Simulation summary

r2SCAN ΔSCF on r2SCAN+rVV10 geometries run on O-covered Ir(111) (0.25 ML, fcc sites, 2×2), surface Ir atom (bonded to 9 Ir, and to Cl of the adsorbate; 1.2 Å below the adsorbate-free surface's top heavy atom; one of 3 alike) beside reacted WCl6 (split into Cl5W (on Ir and O) and Cl (on Ir)), coverage 0.98 per nm² (remark: its lab check passed, but had no case like this; other products may be lower) finished: BE(Ir 4f7/2) relative to the Fermi edge with single-line experimental calibration = 60.60 eV, Ir 4f7/2 relative binding energy (substrate line set to zero) = -0.21 eV, initial-state term of ΔE_B(Ir 4f7/2) relative to the substrate line = -0.24 eV, final-state relaxation term in BE(Ir 4f7/2) − BE(substrate Ir 4f7/2) = 0.03 eV